First-principles data

DD-RSH-CAM run on Ba1 Ni1 O8 Se2 (R-3, rhombohedral) finished: calculated width of the largest electronic gap close to E_F = 7.345 eV, calculated energy gap between occupied and unoccupied states = 7.345 eV, largest on-site spin moment = 1.867 Bohr magnetons